Crystal & Space group & System & Method & Remark & Result \\
\hline
Be & P63/mmc & (11-20) surface, 15.8 Å slab, relaxed in the 1×1 cell, cut between atomic planes 1.13 Å apart, for the Be atom 1.01 Å below the outermost atom & r2SCAN & - & atomic displacement along the outward surface normal from the bulk-truncated position 0.03 Å; magnitude of the lateral shift from the unrelaxed bulk position 0.02 Å; minimum Be-Be distance 2.162 Å \\
h-Al$_{2}$Ti & - & r2SCAN structure, axes a < c < b & HSE06 & - & specific Sharvin conductance, (001) plane 0.334 ×10¹⁵ S/m²; specific Sharvin conductance, (100) plane 0.471 ×10¹⁵ S/m²; specific Sharvin conductance, (010) plane 0.406 ×10¹⁵ S/m²; specific Sharvin conductance, (110) plane 0.457 ×10¹⁵ S/m²; specific Sharvin conductance, (101) plane 0.420 ×10¹⁵ S/m²; specific Sharvin conductance, (011) plane 0.340 ×10¹⁵ S/m² \\
elementary step cyclo[C(CHC)CHCHCHCH]* + O* -> cyclo[C(CHC)CCHCHCH]* + OH* on the Ru(0001) surface & - & - & RPBE//rev-vdW-DF2 & not checked against measurements & reaction energy for separately adsorbed reactants and products 1.30 eV \\
tetragonal P42/nmc HfO$_{2}$ with Nd substituting 6.25% of the cation sites and charge-compensating vacancies on 1.56% of the O sites & - & clamped to the polar phase's (111) plane at +2% biaxial strain, in its own lowest orientation, one quasi-random Hf30Nd2O63 cell & r2SCAN & the same calculation in r2SCAN+rVV10 missed its lab check; the tetragonal cell is distorted, and is tetragonal only on average & ε$_{r}$^S (static, mean) 30.7; strain-clamped static relative permittivity normal to the film, c axis at about 55° to the normal 24.5; minimum principal value of the static relative permittivity tensor at fixed strain 22.6; ε$_{2}$^S (static, ε$_{1}$^S ≤ ε$_{2}$^S ≤ ε$_{3}$^S, principal values) 27.1; largest principal static dielectric constant at fixed strain 42.6 \\
gaseous CrOF2 & - & name: difluorooxochromium & ωB97X-D3(BJ) & - & Cr–O interatomic distance 1.528 Å; chromium–fluorine distance (centre to ligand) 1.744 Å; θ(F–Cr–F) 117 °; ∠F–Cr–O 122 ° \\
clean (110) facet of Mo & - & reaction BuSH → C4H9S* + H* (BuSH = butanethiol), 1.12 nm² cell, gas at 10 Pa & transition-state theory on optB88-vdW//r²SCAN+rVV10 & r2SCAN+rVV10 missed its lab check on sticking probabilities; with estimated vibrations & base-10 logarithm of the per-site net rate in s⁻¹ at 150 °C, assuming no competing reactions 4.4; base-10 logarithm of the per-site net rate in s⁻¹ at 250 °C, assuming no competing reactions 4.4; base-10 logarithm of the per-site net rate in s⁻¹ at 350 °C, assuming no competing reactions 4.3; base-10 logarithm of the per-site net rate in s⁻¹ at 450 °C, assuming no competing reactions 4.3 \\
methylated a-SiO$_{2}$ representing SiOCH, with surface densities of 2.8 nm⁻² for Si-CH$_{3}$ and 1.4 nm⁻² for OH & - & reaction C2H3O2* + NH3 → AcOH + NH2* at a full inhibitor layer of acetic acid (bound by AcOH + OH* → C2H3O2* + H2O; 0.7 per nm²), 1.45 nm² cell, gas at 10 Pa & transition-state theory on r²SCAN+rVV10 & this method missed its lab check on layers' densities and losses; one patch of a glass that a learned potential made; the slab may have a lower form & Arrhenius activation energy of the reaction from the adsorbed state at 250 °C 0.54 eV; log₁₀ of the Arrhenius prefactor for the surface reaction starting from the adsorbed state, in s⁻¹, at 250 °C 12.5; log10[k(250 °C)/s⁻¹] for the adsorbed precursor state reacting 7.3; common logarithm of the rate coefficient for the reverse process (per second) at 250 °C 8.8; log10 of the reactive sticking coefficient at 250 °C -7.4 \\
rhombohedral LiNbO$_{3}$ & R3c, rhombohedral & LiNbO3-type structure, in uniaxial strain normal to (0001), lateral lattice held & r2SCAN & past the first instability in r2SCAN & true tensile stress σ at ε = 12% 21.1 GPa; true tensile stress σ at ε = 15% 23.9 GPa; true tensile stress σ at ε = 16.5% 24.5 GPa; true tensile stress σ at ε = 18% 24.4 GPa; true tensile stress σ at ε = 21% 23.9 GPa \\
rhombohedral Al$_{5}$Mo & R$\bar{3}$c, rhombohedral & randomly located molybdenum vacancy defects (V_Mo), 6.2 per 100 lattice sites, or 38% of the Mo sites & PBEsol & - & density of states at the Fermi level 0.33 states/(eV atom) \\
transition state of the gas-phase reaction Hf(N(CH3)2)3Cp + HOSiH2OSiH2OH → Hf(OSiH2OSiH2OH)(N(CH3)2)3 + CpH & - & singlet path; second reactant: a molecular model of a pair of neighbouring silanols; surface modeled: silica & ωB97X-D3(BJ) & another of the model's groups binds in the highest saddle, which may lie too low & breaking Hf–C bond length 2.72 Å; Mayer bond order for the Hf-C bond being cleaved 0.62; breaking H–O bond length 1.22 Å; Mayer bond order for the H-O bond being cleaved 0.38; interatomic distance R(Hf-O) of the incipient bond 2.16 Å; Mayer's bond order for the nascent hafnium-oxygen bond 0.53 \\
a Si dangling bond (backed by two Si and one O) near the interface of SiO2 on Si(001) under 1.5% biaxial tension & - & 0.7 Å into the Si from interface 2, total charge 0, reaction: Si• + H2 → Si-H + H & r²SCAN + transition-state theory with a kT/h prefactor & one path at one site in one model; the released atom ends up bonded, not free; the same calculation in HSE06 missed its lab check & log10(k$_{f}$/s⁻¹) with zero-point energy correction at 125 °C 8.6; log10(k$_{f}$/s⁻¹) with zero-point energy correction at 400 °C 10.6; decadic logarithm of the ZPVE-corrected rate constant of the reverse reaction in s⁻¹ at 125 °C 7.8; decadic logarithm of the ZPVE-corrected rate constant of the reverse reaction in s⁻¹ at 400 °C 10.1 \\
amorphous Si3N4 with 4.3 NH2 and 4.3 NH per nm² & - & reaction [C2H3O2]* + Mo(NtBu)2(NMe2)2 → NMe2* + [C2H3O2]Mo(NtBu)2(NMe2) (Mo(NtBu)2(NMe2)2 = bis(tert-butylimido)bis(dimethylamido)molybdenum) at a full inhibitor layer of acetic acid (bound by AcOH + NH2* → C2H3O2* + NH3; 4.3 per nm²), less one molecule per cell,, 1.16 nm² cell, gas at 10 Pa & transition-state theory on ωB97M-V//r²SCAN+rVV10 & not checked against measurements; an unconfirmed saddle; its edge-sharing tetrahedra may be unusually reactive; one patch of a glass that a learned potential made; the slab has a lower form; with estimated vibrations & base-10 logarithm of the per-site net rate in s⁻¹ at 150 °C, assuming no competing reactions -20.7; base-10 logarithm of the per-site net rate in s⁻¹ at 250 °C, assuming no competing reactions -18.0; base-10 logarithm of the per-site net rate in s⁻¹ at 350 °C, assuming no competing reactions -16.2 \\